[r2SCAN+rVV10] Sr6TeSe2S3 (space group C2/m): Te 5s orbital occupancy per atom = 1.8, centroid of the occupied Te 5s PDOS (E_VBM = 0) = -9.57 eV, Te 5p orbital occupancy per atom = 5.5, centroid of the occupied Te 5p PDOS (E_VBM = 0) = -1.10 eV, Se 4p orbital occupancy per atom = 5.5, centroid of the occupied Se 4p PDOS (E_VBM = 0) = -1.39 eV
[r2SCAN meta-GGA] Ca3Ir3Si8 (space group F-43m): distance between the nearest iridium and silicon atoms = 2.46 Å, distance between the nearest calcium and iridium atoms = 2.90 Å, distance between the nearest calcium and silicon atoms = 3.01 Å